First-principles data

At the r2SCAN+U level, the VSnMnF6(10-10) surface (space group P-31c) (outermost layer Mn (out of MnV), subsurface half a plane of F, half a plane of F, V (out of MnV) and Sn2F4) shows a surface energy of 0.35 J/m².